Within r²SCAN, a substitutional Ir impurity at the Al site in monoclinic Al$_7$BN$_8$ (Cm, monoclinic) (an ordered alloy, on the 4b site with 4 N neighbours at a mean 1.90 Å) (remark: this charge state isn't settled) is found to have an iridium Bader net charge at a total defect charge of 0 of 0.73 e.